Calculated properties

Ta3TeS (space group Cmcm) by LDA (remark: doubtful: it includes the strain energy of another functional's geometry) → energy of mixing from Ta3Te2 and Ta3S2 in the I4/mmm structure -9.051 meV/atom